Simulation summary

| Crystal | Space group | Theory | Result |
|---|---|---|---|
| orthorhombic Mo$_{2}$V$_{5}$W | Pbam, orthorhombic | r²SCAN | product of resistivity and electron mean free path along the least favourable axis 12.0 ×10⁻¹⁶ Ω m² |
| W2Rh3Ir3 | Amm2 | r²SCAN | product of resistivity and electron mean free path along the least favourable axis 11.7 ×10⁻¹⁶ Ω m² |
| orthorhombic Ni$_{5}$P$_{2}$Pd | Immm, orthorhombic | r²SCAN | product of resistivity and electron mean free path along the least favourable axis 19.6 ×10⁻¹⁶ Ω m² |
| orthorhombic AuPt$_{5}$Zn$_{6}$ | Cmmm, orthorhombic | r²SCAN | product of resistivity and electron mean free path along the least favourable axis 16.0 ×10⁻¹⁶ Ω m² |
| tetragonal Al$_{2}$Ni$_{4}$ScTa | P4/mmm, tetragonal | r²SCAN | product of resistivity and electron mean free path along the least favourable axis 11.3 ×10⁻¹⁶ Ω m² |
| tetragonal FePd$_{2}$Pt$_{5}$ | I4/mmm, tetragonal | r²SCAN | product of resistivity and electron mean free path along the least favourable axis 14.1 ×10⁻¹⁶ Ω m²; current spin polarization 4 % |
| hexagonal ScZr$_{5}$ | P-62m, hexagonal | r²SCAN | product of resistivity and electron mean free path along the least favourable axis 21.9 ×10⁻¹⁶ Ω m² |
| SrMg11Al | C2/m | r²SCAN | product of resistivity and electron mean free path along the least favourable axis 21.0 ×10⁻¹⁶ Ω m² |